Simulation summary

BrHgSSc (Pmmn, orthorhombic) was studied in r2SCAN+D4, where its formation enthalpy equals -1.54 eV atom⁻¹.

Li2Pd (I4/mmm, tetragonal) was studied in GGA-PBEsol, where its formation enthalpy equals -0.31 eV atom⁻¹.

O5Sn2W (C2/m, monoclinic) was studied in r²SCAN, where its formation enthalpy equals -1.79 eV atom⁻¹.

Pb5SnY2 (P4/mmm, tetragonal) was studied in r²SCAN, where its formation enthalpy equals -0.37 eV atom⁻¹.

Within GGA-PBE, CsTeTl (P63mc, hexagonal) is found to have a formation enthalpy of -0.67 eV atom⁻¹.

Ba4LiO3 (R-3m, rhombohedral) was studied in r²SCAN, where its formation enthalpy equals -1.99 eV atom⁻¹.

Within r²SCAN, LaNaSe4Sn (P21, monoclinic) is found to have a formation enthalpy of -1.31 eV atom⁻¹.

Within r2SCAN+rVV10, AlOI (Pmmn) is found to have a formation enthalpy of -2.00 eV atom⁻¹.